First-principles data

Task: estimate the r²SCAN result for SrAu4In (F-43m).
Answer: compression modulus 90 GPa